Formula  Space group  Method  Remark  Result
Y$_{2}$ScInN$_{4}$  R3m, rhombohedral  DFT-PBEsol  without LO-TO splitting  highest zone-center phonon 586 cm⁻¹
W$_{2}$Ru$_{3}$Ag$_{3}$  Amm2, orthorhombic  DFT-PBEsol  -  volume 15 Å³ per atom
LaIn2NC2  P-3m1  DFT (LDA)  -  density of states within about 0.2 eV of the Fermi level 0.799 states/eV per atom
Ni$_{2}$AuGa  Fm$\bar{3}$m, cubic  DFT-PBEsol  doubtful: the cell is unstable against strain in DFT  elastic constant C11 174.9 GPa; elastic constant C12 193.5 GPa; elastic constant C44 45.77 GPa